Calculated properties

harmonic transition-state theory on r²SCAN+rVV10//rev-vdW-DF2 gives CO2* → CO* + O* on the Al-terminated Al3Ta(110) surface (remark: the same calculation in rev-vdW-DF2 missed its lab check on barriers; the saddle has no imaginary mode on a rigid slab) a base-10 logarithm of the forward reaction rate constant in s⁻¹ at 200 °C of 10.9, a base-10 logarithm of the forward reaction rate constant in s⁻¹ at 300 °C of 11.3, a base-10 logarithm of the forward reaction rate constant in s⁻¹ at 400 °C of 11.5 and a common logarithm of the reaction probability per molecule striking the surface from the gas at 300 °C of 0.0.
harmonic transition-state theory on rev-vdW-DF2 predicts that SiH2OC(CH3)(CHC(CH3)(O))(ads) → acac(ads) + SiH2(ads) on CoSi(100) (Co/Si-terminated) (acac: acetylacetonate) (remark: this method missed its lab check on barriers; further bonds break past the saddle) has a base-10 logarithm of the forward reaction rate constant in s⁻¹ at 200 °C of 1.3, a base-10 logarithm of the forward reaction rate constant in s⁻¹ at 300 °C of 3.4, a base-10 logarithm of the forward reaction rate constant in s⁻¹ at 400 °C of 4.9 and a log10 of the site-normalized backward rate constant in s⁻¹ at unit coverages, 300 °C of 7.5.
harmonic transition-state theory on RPBE//rev-vdW-DF2 gives CH2CCH2* → CH2CCH* + H* on the Si-terminated NiSi2(111) surface a base-10 logarithm of the forward reaction rate constant in s⁻¹ at 200 °C of -2.4, a base-10 logarithm of the forward reaction rate constant in s⁻¹ at 300 °C of 0.3, a base-10 logarithm of the forward reaction rate constant in s⁻¹ at 400 °C of 2.3, a log10 of the site-normalized backward rate constant in s⁻¹ at unit coverages, 300 °C of 6.5 and a common logarithm of the reaction probability per molecule striking the surface from the gas at 300 °C of -8.2.
harmonic transition-state theory on r²SCAN+rVV10//rev-vdW-DF2 gives the dissociation of adsorbed CCCCHO into adsorbed CCCCO and H on Mo(110) (remark: the same calculation in rev-vdW-DF2 missed its lab check on barriers) a base-10 logarithm of the forward reaction rate constant in s⁻¹ at 200 °C of 1.2, a base-10 logarithm of the forward reaction rate constant in s⁻¹ at 300 °C of 3.4, a base-10 logarithm of the forward reaction rate constant in s⁻¹ at 400 °C of 4.9 and a log10 of the site-normalized backward rate constant in s⁻¹ at unit coverages, 300 °C of 4.7.
harmonic transition-state theory on rev-vdW-DF2 gives the reaction CH3* → CH2* + H* on Si-terminated tetragonal WSi2(112) (remark: this method missed its lab check on barriers; the surface itself rearranges) a base-10 logarithm of the forward reaction rate constant in s⁻¹ at 200 °C of -2.8, a base-10 logarithm of the forward reaction rate constant in s⁻¹ at 300 °C of -0.2, a base-10 logarithm of the forward reaction rate constant in s⁻¹ at 400 °C of 1.7 and a log10 of the site-normalized backward rate constant in s⁻¹ at unit coverages, 300 °C of 3.5.
harmonic transition-state theory on optB88-vdW//rev-vdW-DF2 gives the surface reaction SiH4_ads + Cl_ads → SiH3_ads + HCl_ads on Si-terminated CoSi2(111) (remark: the same calculation in rev-vdW-DF2 missed its lab check on barriers; an adsorbed state has a lower form, perhaps behind a barrier; only an estimate, as no saddle converged) a log10 of the forward rate coefficient in s⁻¹ per surface site at 200 °C, for unit coverages of the reactants of 6.6, a log10 of the forward rate coefficient in s⁻¹ per surface site at 300 °C, for unit coverages of the reactants of 7.6 and a log10 of the forward rate coefficient in s⁻¹ per surface site at 400 °C, for unit coverages of the reactants of 8.2.
harmonic transition-state theory on rev-vdW-DF2 gives the surface reaction SiH4* + Cl* ⟶ SiH3* + HCl* on the Si/Ti-terminated Ti5Si3(0001) slab (remark: this method missed its lab check on barriers; the program warned about an electronic state) a log10 of the forward rate coefficient in s⁻¹ per surface site at 200 °C, for unit coverages of the reactants of -18.6, a log10 of the forward rate coefficient in s⁻¹ per surface site at 300 °C, for unit coverages of the reactants of -12.8, a log10 of the forward rate coefficient in s⁻¹ per surface site at 400 °C, for unit coverages of the reactants of -8.8 and a log10 of the site-normalized backward rate constant in s⁻¹ at unit coverages, 300 °C of 8.8.
harmonic transition-state theory on r²SCAN+rVV10//rev-vdW-DF2 gives the elementary step MoI* + H* → Mo* + HI* on tetragonal MoSi2(112) with Si termination (remark: the same calculation in rev-vdW-DF2 missed its lab check on barriers) a log10 of the forward rate coefficient in s⁻¹ per surface site at 200 °C, for unit coverages of the reactants of -15.4, a log10 of the forward rate coefficient in s⁻¹ per surface site at 300 °C, for unit coverages of the reactants of -10.5, a log10 of the forward rate coefficient in s⁻¹ per surface site at 400 °C, for unit coverages of the reactants of -7.0 and a log10 of the site-normalized backward rate constant in s⁻¹ at unit coverages, 300 °C of 12.4.